Task: estimate the r²SCAN result for the (3 3 1) facet of Ru₂MoAl [Fm3̄m].
Answer: vacuum work function 4.58 eV

Task: estimate the r²SCAN result for LaCoGe₂ [Cmcm].
Answer: maximum local moment m_max 1.05 μ_B, saturation magnetization 0.00 T, magnitude of the spin polarization at the Fermi level 0.00 % and magnetic energy difference ΔE = E_other − EFM (lowest-energy other order) -33 meV per magnetic atom

Task: estimate the r²SCAN result for MnFe₁₄Rh [Cmmm].
Answer: magnetic moment 2.65 μB/atom

Task: estimate the the study of a defect (r²SCAN, against HSE06's band edges) result for a Ti_Ge center in pyrite-type GeN₂.
Answer: E_f(defect) at EF = (EV + EC)/2 for the most favorable chemical potentials 1.14 eV

Task: estimate the r²SCANh result for NaYTe4 [P4/nbm].
Answer: calculated min. direct gap 1.83 eV, volumetric mass density 5.52 g/cm³ and E_hull (compound itself excluded from the hull) 33 meV/atom

Q: What does r²SCAN give for SrPdIn2 [Cmcm]?
A: The magnetic moment is 0.00 μB/atom.

Task: estimate the r²SCAN result for a neutral N vacancy in YHf2N3 [C2/m] (N-rich).
Answer: formation enthalpy 4.07 eV

Q: What does r²SCAN give for Ti₆AlC₄ [Cmcm]?
A: The lowest E_f (antisite pair) is 3.19 eV.

Q: What does r²SCAN give for Er5Si3 [P63/mcm] (remark: 4f moments left out)?
A: The magnetic moment is 0.00 μB/atom.

Task: estimate the r²SCAN result for YMgPd [P-62m].
Answer: shear modulus of elasticity 18 GPa and E-modulus 51 GPa

Q: What does the study of doping limits (r²SCAN+rVV10, against HSE06's band edges) give for Ag₂HgSnSe₂S₂ [C2]?
A: The n-type doping limit below the conduction band minimum is -0.037 eV and the p-type pinning level E_pin − E_VBM is 0.29 eV.

Q: What does r²SCAN+D4 give for ScSe₂S [Cmcm]?
A: The shear modulus of elasticity is 31 GPa and the E-modulus is 79 GPa.

Task: estimate the a learned potential (on structures that it relaxed and DFT didn't) result for Ba₃WN₄ [Pbca] (ion: Cu, by: interstitial, directions: 1).
Answer: Em (Cu_i, lowest-barrier path, MLIP) 1.178 eV

Task: estimate the r²SCAN result for silver dissolved at low concentration in V₈C₇ [P4₃32].
Answer: enthalpy of solution of Ag substituting for V 4.27 eV, solution energy of Ag on the V site at saturation 4.27 eV and misfit volume of substitutional silver on the vanadium sublattice 4.7 Å^3

Task: estimate the PBEsol result for Zr₅CN₄ [R3̄m].
Answer: volumetric mass density 7.26 g/cm³, E_hull (compound itself excluded from the hull) 13 meV/atom and N(EF) 0.30 per eV per atom

Q: What does r²SCAN give for Ti₄WC₅ [R3̄m]?
A: The shear modulus of elasticity is 213 GPa and the E-modulus is 513 GPa.

Task: estimate the r²SCAN+rVV10 result for Cu2InAlSe2S2 [P1].
Answer: calculated bandgap 0.93 eV

Task: estimate the r²SCAN+rVV10 result for the (1 1 0) facet of pyrochlore Nd₂Pt₂O₇ (remark: a learned potential puts a cut that couldn't be used 0.15 J/m² lower; 4f levels left out).
Answer: electron affinity at the semilocal level 3.57 eV and semi-local DFT ionization potential (IP) 4.96 eV

Q: What does r²SCAN give for the (1 1 0) facet of CaLu₂O₄ [Cmcm]?
A: The surface energy γ is 1.42 J m⁻².

Q: What does vdW-DF-cx give for SbTeSe₂ [P1]?
A: The ΔEf is -0.05 eV atom⁻¹.

Q: What does r²SCAN+rVV10 give for MgZnO₂ [P3m1]?
A: The volumetric mass density is 4.31 g/cm³, the E_hull (compound itself excluded from the hull) is 65 meV/atom and the E_coh is 4.58 eV atom⁻¹.

Task: estimate the HSE06 result for Cd4Te2SeS [I-4].
Answer: calculated min. direct gap 1.54 eV and calculated electronic band gap Eg with SOC included 1.36 eV

Q: What does RPBE give for the (0 0 1) facet of ZrCu [P2₁/m] (remark: relaxed again into space group Cmcm)?
A: The E_ads(H) from RPBE is -0.65 eV.

Q: What does r²SCAN give for Fe₃Ni₁₂Ge [P4/mmm]?
A: The ΔEf is -0.15 eV atom⁻¹.

In experiments on Mn2TiO4 (spinel, Fd-3m), the saturation moment per atom is 0.071 μB (4.2 K, saturation).
Q: What does HSE06 give for ordered inverse spinel manganese orthotitanate?
A: The magnetic moment is 0.00 μB/atom.

Task: estimate the G0W0 from r²SCAN, with the vacuum from r²SCAN result for the (1 1 0) facet of ZnIn₂GeN₄ [I4̄2m] (remark: from the mean of two faces 0.9 eV apart).
Answer: EA (G0W0, most stable surface) 5.02 eV and ionisation potential of the most stable crystal face from one-shot GW 6.54 eV

Q: What does r²SCAN+rVV10 give for BaCaGe [Pnma]?
A: The volumetric mass density is 4.22 g/cm³, the E_hull (compound itself excluded from the hull) is -36 meV/atom and the E_coh is 3.57 eV atom⁻¹.

Q: What does r²SCAN+rVV10 give for Zn3WO6 [R3]?
A: The calculated bandgap is 2.92 eV.

Task: estimate the r²SCAN result for Mg₂CdSeS₂ [Cmc2₁].
Answer: shear modulus of elasticity 18 GPa and E-modulus 50 GPa

Q: What does the Wannier-Mott model (on r²SCAN's masses and permittivity) give for Cu₂InBSe₄ [I4̄] (remark: by the Wannier-Mott model)?
A: The calculated Eb of the optical-gap exciton is 0.01 eV.

Q: What does r²SCAN+rVV10 give for the (0 0 1) facet of LiPbInO₄ [P4₃22] (remark: may be polar)?
A: The surface energy γ is 1.22 J m⁻².

Q: What does HSE06 give for Sn₅(AsO₄)₃F [P6₃/m]?
A: The calculated bandgap is 3.63 eV.